Calculated properties

Crystal	Symmetry	Method	Result
YNi$_{6}$Zn$_{6}$ intermetallic	Immm, #71	r2SCAN	unscreened Drude plasma energy 3.96 eV; minimum Drude plasma frequency over polarization directions 2.82 eV; lowest plasmon frequency 13.79 eV; −ε$_{1}$/ε$_{2}$ at 633 nm 0.56; fraction of incident sunlight absorbed by an opaque specimen 33 %; visible light transmittance of a 10 nm film 28 %
Pd8In2Sb	C2/m	r2SCAN	unscreened Drude plasma energy 5.58 eV; minimum Drude plasma frequency over polarization directions 5.39 eV; −ε$_{1}$/ε$_{2}$ at 633 nm 0.46; fraction of incident sunlight absorbed by an opaque specimen 35 %; visible light transmittance of a 10 nm film 34 %; width of the energy range where the principal components of Re ε differ in sign 0.00 eV
YIrGa$_{4}$Al intermetallic	P4/mmm, #123	r2SCAN	unscreened Drude plasma energy 5.10 eV; minimum Drude plasma frequency over polarization directions 4.39 eV; lowest plasmon frequency 15.08 eV; −ε$_{1}$/ε$_{2}$ at 633 nm 0.08; fraction of incident sunlight absorbed by an opaque specimen 41 %; visible light transmittance of a 10 nm film 23 %
MgNiPt$_{2}$ intermetallic	I4/mmm, #139	r2SCAN	unscreened Drude plasma energy 5.73 eV; minimum Drude plasma frequency over polarization directions 5.38 eV; lowest plasmon frequency 17.90 eV; −ε$_{1}$/ε$_{2}$ at 633 nm 0.25; fraction of incident sunlight absorbed by an opaque specimen 36 %; visible light transmittance of a 10 nm film 20 %
MgPd$_{2}$Au$_{6}$ intermetallic	P4$_{2}$/mnm, #136	r2SCAN	unscreened Drude plasma energy 5.90 eV; minimum Drude plasma frequency over polarization directions 5.68 eV; −ε$_{1}$/ε$_{2}$ at 633 nm 0.64; fraction of incident sunlight absorbed by an opaque specimen 30 %; visible light transmittance of a 10 nm film 36 %; width of the energy range where the principal components of Re ε differ in sign 0.00 eV
Sr$_{2}$InN (strontium indium nitride)	Cmcm, #63	r2SCAN+rVV10	unscreened Drude plasma energy 2.53 eV; minimum Drude plasma frequency over polarization directions 0.80 eV; lowest plasmon frequency 7.48 eV; fraction of incident sunlight absorbed by an opaque specimen 55 %; visible light transmittance of a 10 nm film 41 %; width of the energy range where the principal components of Re ε differ in sign 0.98 eV
LaYIr$_{2}$Ge$_{4}$ (lanthanum yttrium iridium germanide)	Immm, #71	r2SCAN	unscreened Drude plasma energy 3.02 eV; minimum Drude plasma frequency over polarization directions 1.99 eV; lowest plasmon frequency 16.21 eV; fraction of incident sunlight absorbed by an opaque specimen 51 %; visible light transmittance of a 10 nm film 32 %; width of the energy range where the principal components of Re ε differ in sign 0.00 eV
Tm$_{3}$Cu$_{4}$Ge$_{4}$ (thulium copper germanide)	Immm, #71	r2SCAN	unscreened Drude plasma energy 3.27 eV; minimum Drude plasma frequency over polarization directions 2.61 eV; lowest plasmon frequency 16.16 eV; fraction of incident sunlight absorbed by an opaque specimen 51 %; visible light transmittance of a 10 nm film 27 %; width of the energy range where the principal components of Re ε differ in sign 0.00 eV
Sc$_{4}$Ru$_{2}$CuSn intermetallic	R$\bar{3}$m, #166	r2SCAN	unscreened Drude plasma energy 3.63 eV; lowest plasmon frequency 13.63 eV; fraction of incident sunlight absorbed by an opaque specimen 45 %; visible light transmittance of a 10 nm film 31 %; width of the energy range where the principal components of Re ε differ in sign 0.00 eV; ⟨ε$_{2}$^inter⟩ (800–2500 nm) 36
Th5Sn4	P63/mcm	r2SCAN	unscreened Drude plasma energy 2.71 eV; minimum Drude plasma frequency over polarization directions 1.96 eV; lowest plasmon frequency 14.38 eV; fraction of incident sunlight absorbed by an opaque specimen 42 %; visible light transmittance of a 10 nm film 20 %; width of the energy range where the principal components of Re ε differ in sign 0.00 eV
Ba$_{3}$Ag$_{9}$Zn$_{2}$ intermetallic	Immm, #71	r2SCAN	unscreened Drude plasma energy 3.63 eV; minimum Drude plasma frequency over polarization directions 2.66 eV; lowest plasmon frequency 7.45 eV; −ε$_{1}$/ε$_{2}$ at 633 nm 0.82; fraction of incident sunlight absorbed by an opaque specimen 33 %; visible light transmittance of a 10 nm film 38 %
TaWGe (tantalum tungsten germanide)	P$\bar{6}$2m, #189	r2SCAN	unscreened Drude plasma energy 2.52 eV; minimum Drude plasma frequency over polarization directions 2.02 eV; lowest plasmon frequency 22.05 eV; fraction of incident sunlight absorbed by an opaque specimen 45 %; visible light transmittance of a 10 nm film 13 %; width of the energy range where the principal components of Re ε differ in sign 0.00 eV
MoRh$_{6}$Zn intermetallic	P4/mmm, #123	r2SCAN	unscreened Drude plasma energy 4.92 eV; minimum Drude plasma frequency over polarization directions 4.08 eV; lowest plasmon frequency 22.43 eV; −ε$_{1}$/ε$_{2}$ at 633 nm 0.14; fraction of incident sunlight absorbed by an opaque specimen 28 %; visible light transmittance of a 10 nm film 7 %
AgTeSe2	P4/mmm	r2SCAN+rVV10	unscreened Drude plasma energy 6.50 eV; minimum Drude plasma frequency over polarization directions 5.81 eV; lowest plasmon frequency 16.52 eV; −ε$_{1}$/ε$_{2}$ at 633 nm 3.0; fraction of incident sunlight absorbed by an opaque specimen 15 %; visible light transmittance of a 10 nm film 38 %
Fe$_{4}$Pt$_{5}$ intermetallic	I4/mmm, #139	r2SCAN	unscreened Drude plasma energy 5.33 eV; minimum Drude plasma frequency over polarization directions 5.20 eV; −ε$_{1}$/ε$_{2}$ at 633 nm 0.17; fraction of incident sunlight absorbed by an opaque specimen 35 %; visible light transmittance of a 10 nm film 15 %; width of the energy range where the principal components of Re ε differ in sign 0.00 eV
Pd6Ga2As	P-62m	r2SCAN	unscreened Drude plasma energy 4.74 eV; minimum Drude plasma frequency over polarization directions 4.33 eV; lowest plasmon frequency 15.16 eV; fraction of incident sunlight absorbed by an opaque specimen 42 %; visible light transmittance of a 10 nm film 20 %; width of the energy range where the principal components of Re ε differ in sign 0.00 eV
ScHfZn$_{4}$ intermetallic	F$\bar{4}$3m, #216	r2SCAN	unscreened Drude plasma energy 4.23 eV; lowest plasmon frequency 14.27 eV; −ε$_{1}$/ε$_{2}$ at 633 nm 0.61; fraction of incident sunlight absorbed by an opaque specimen 37 %; visible light transmittance of a 10 nm film 34 %; ⟨ε$_{2}$^inter⟩ (800–2500 nm) 46
Ir$_{3}$Te$_{2}$Se$_{4}$	C2/m, #12	r2SCAN	unscreened Drude plasma energy 1.72 eV; minimum Drude plasma frequency over polarization directions 1.13 eV; lowest plasmon frequency 0.48 eV; interband absorption edge 0.56 eV; width of the transparent region above the plasmon frequency 0.08 eV; fraction of incident sunlight absorbed by an opaque specimen 56 %
La$_{2}$Pd$_{3}$Sn$_{2}$ intermetallic	C2/m, #12	r2SCAN	unscreened Drude plasma energy 3.57 eV; minimum Drude plasma frequency over polarization directions 2.32 eV; lowest plasmon frequency 12.23 eV; −ε$_{1}$/ε$_{2}$ at 633 nm 0.09; fraction of incident sunlight absorbed by an opaque specimen 44 %; visible light transmittance of a 10 nm film 28 %
CrMn6GaN2	P4/mmm	r2SCAN	unscreened Drude plasma energy 3.20 eV; minimum Drude plasma frequency over polarization directions 2.60 eV; lowest plasmon frequency 13.41 eV; fraction of incident sunlight absorbed by an opaque specimen 52 %; visible light transmittance of a 10 nm film 30 %; width of the energy range where the principal components of Re ε differ in sign 0.00 eV
CaY4Pd5	P4/mmm	r2SCAN	unscreened Drude plasma energy 5.57 eV; minimum Drude plasma frequency over polarization directions 5.31 eV; lowest plasmon frequency 10.98 eV; −ε$_{1}$/ε$_{2}$ at 633 nm 0.88; fraction of incident sunlight absorbed by an opaque specimen 38 %; visible light transmittance of a 10 nm film 49 %
Mn$_{2}$Si (manganese silicide)	P$\bar{6}$2m, #189	r2SCAN	unscreened Drude plasma energy 3.29 eV; minimum Drude plasma frequency over polarization directions 2.71 eV; lowest plasmon frequency 19.56 eV; −ε$_{1}$/ε$_{2}$ at 633 nm 0.01; fraction of incident sunlight absorbed by an opaque specimen 44 %; visible light transmittance of a 10 nm film 24 %
La$_{2}$Mg$_{3}$Ag intermetallic	Pmm2, #25	r2SCAN	unscreened Drude plasma energy 2.97 eV; minimum Drude plasma frequency over polarization directions 2.30 eV; lowest plasmon frequency 11.02 eV; −ε$_{1}$/ε$_{2}$ at 633 nm 0.80; fraction of incident sunlight absorbed by an opaque specimen 33 %; visible light transmittance of a 10 nm film 30 %
LaSc$_{2}$Ag intermetallic	P4/mmm, #123	r2SCAN	unscreened Drude plasma energy 3.46 eV; minimum Drude plasma frequency over polarization directions 1.55 eV; lowest plasmon frequency 11.21 eV; −ε$_{1}$/ε$_{2}$ at 633 nm 0.10; fraction of incident sunlight absorbed by an opaque specimen 38 %; visible light transmittance of a 10 nm film 23 %